Calculated properties

a-Si₃N₄ with 4.3 NH₂/nm² and 4.3 NH/nm², reaction N-H* + RuO4 → N-RuO3(OH)*, surface cell area 1.16 nm², p = 10 Pa by transition-state theory on rev-vdW-DF2//r2SCAN+rVV10 (remark: this method missed its lab check on sticking probabilities; a lower path may exist; a spin crossing wasn't calculated; an electron probably moves on adsorption; its edge-sharing tetrahedra may be unusually reactive; its electronic state is in doubt; one patch of a glass that a learned potential made; the product can fall back, so it assumes a further step that takes 1 s; the slab has a lower form; with estimated vibrations) => base-10 logarithm of the per-site net rate in s⁻¹ at 150 °C, assuming no competing reactions -13.2, base-10 logarithm of the per-site net rate in s⁻¹ at 250 °C, assuming no competing reactions -13.3, base-10 logarithm of the per-site net rate in s⁻¹ at 350 °C, assuming no competing reactions -13.2, base-10 logarithm of the per-site net rate in s⁻¹ at 450 °C, assuming no competing reactions -13.2
amorphous Al₂O₃ with 7.2 OH/nm², reaction O-H* + MoO2Br2 → O-MoO2Br* + HBr at a full inhibitor layer of (dimethylamino)trimethylsilane (bound by SiMe3(NMe2) + H* → SiC3H9* + C2H7N; 2.7 per nm²), surface cell area 1.11 nm², p = 10 Pa by transition-state theory on r2SCAN+rVV10 (remark: not checked against measurements; one patch of a glass that a learned potential made; the slab has a lower form; with estimated vibrations) => base-10 logarithm of the per-site net rate in s⁻¹ at 250 °C, assuming no competing reactions -2.7
bare Co(0001), reaction [C6H5N]H* + Hf(NMe2)4 → [C6H5N]Hf(NMe2)3* + HNMe2 (Hf(NMe2)4 = tetrakis(dimethylamido)hafnium) at a full inhibitor layer of aniline (bound by aniline → C6H6N* + ½ H2; 2.0 per nm²), 1.47 nm² cell, gas at 10 Pa by transition-state theory on r2SCAN+rVV10 (remark: not checked against measurements; an unconfirmed saddle; the separated products may be too high; with estimated vibrations) => base-10 logarithm of the per-site net rate in s⁻¹ at 150 °C, assuming no competing reactions -6.3, base-10 logarithm of the per-site net rate in s⁻¹ at 250 °C, assuming no competing reactions -6.1, base-10 logarithm of the per-site net rate in s⁻¹ at 350 °C, assuming no competing reactions -6.0
bare W(110) surface, reaction [C6H4N3]H* + HfCl4 → [C6H4N3]HfCl3* + HCl at a full inhibitor layer of benzotriazole (bound by benzotriazole → C6H5N3*; 2.0 per nm²), surface cell area 1.48 nm², p = 10 Pa by transition-state theory on r2SCAN+rVV10 (remark: not checked against measurements; an unconfirmed saddle; with estimated vibrations) => base-10 logarithm of the per-site net rate in s⁻¹ at 150 °C, assuming no competing reactions -4.9, base-10 logarithm of the per-site net rate in s⁻¹ at 250 °C, assuming no competing reactions -2.5, base-10 logarithm of the per-site net rate in s⁻¹ at 350 °C, assuming no competing reactions -2.3